monoclinic Mg$_{3}$NiIn in No. 12 by r²SCAN -> unscreened intraband plasma energy 4.93 eV, minimum unscreened plasma energy over polarizations 4.39 eV, ħω of the lowest plasmon 11.43 eV, plasmonic quality factor −ε$_{1}$/ε$_{2}$ at 633 nm 0.60, α$_{s}$ (opaque sample) 29 %, luminous transmittance T$_{lum}$ for a 10 nm thin film 21 %
KI in Pm-3m by r2SCAN+rVV10 -> first-order pressure coefficient of the electronic gap 188 meV/GPa, computed volume deformation potential of the band gap a$_{V}$ -3.11 eV, computed dE_g^dir/d ln V 1.06 eV, bulk modulus under hydrostatic loading 16.5 GPa [observed: bulk modulus = 24.2 GPa (8-coordinate, high-pressure phase); KI (NaCl structure, Fm-3m): pressure slope of the gap = 171 meV/GPa (from shift of lowest exciton absorption peak, up to 3 kbar, UV absorption under pressure)]
orthorhombic Zr$_{2}$Ir$_{3}$Pt$_{3}$ in No. 47 by r²SCAN -> formation energy from the elements -0.9 eV/atom
Pd2CrTe6 in C2/m by r2SCAN+rVV10 -> local magnetic moment on Cr 3.03 μ_B